Simulation summary

Within TASK, H interstitial near the interfaces of ZrO2 on SiO2 on Si(001) (2.1 Å into a-SiO2 from interface 2 (first SiO2-ZrO2 interface), bonded to 1 O for q = +1, to 1 Zr for q = -1) (remark: one site in one model; shallow levels aren't counted) is found to have an equilibrium trap charge state with EF at Ev of Si of 1 e and a stable charge state with the Fermi level at the conduction band minimum of Si of -1 e.
Within HSE06 hybrid DFT, O vacancy close to the Si(001)/Si2N2O interface (distance to interface 1 = 0.3 Å, in a-Si2N2O, Si coordination number 2) (remark: one site in one model; shallow levels aren't counted; includes a wider rearrangement of the stack) is found to have an equilibrium trap charge state with EF at Ev of Si of 2 e and a stable charge state with the Fermi level at the conduction band minimum of Si of 0.00 e.
Within HSE06 hybrid DFT, an N vacancy with added H and F near the interface of Si3N4 on Si(001) (d_int = 0.1 Å (in Si, from interface #1)) (remark: one site in one model; shallow levels aren't counted) is found to have an equilibrium trap charge state with EF at Ev of Si of 1 e and a stable charge state with the Fermi level at the conduction band minimum of Si of 0.00 e.
Within r2SCAN meta-GGA, the (V_O + H) complex near the interface of a HfO2/SiO2 stack on a Si(001) substrate (0.1 Å into amorphous SiO2 from interface 1, the upper Si(001) face against SiO2) (remark: one site in one model; shallow levels aren't counted) is found to have an equilibrium trap charge state with EF at Ev of Si of 1 e and a stable charge state with the Fermi level at the conduction band minimum of Si of -1 e.